Simulation summary

| formula | system | functional | remark | binding energy of occupied level 10, counted from the highest, with levels of like energy grouped [eV] | binding energy of occupied level 11, counted from the highest, with levels of like energy grouped [eV] | binding energy of occupied level 12, counted from the highest, with levels of like energy grouped [eV] |
|---|---|---|---|---|---|---|
| gaseous Me2S2 | name: dimethyl disulfide | G0W0@ωB97X-D3(BJ)//ωB97X-D3(BJ) | not checked against measurements | 21.9 | 24.0 | 25.4 |
| gaseous BFCl2 | name: dichlorofluoroborane | G0W0@ωB97X-D3(BJ)//ωB97X-D3(BJ) | not checked against measurements | 26.1 | 26.9 | 38.9 |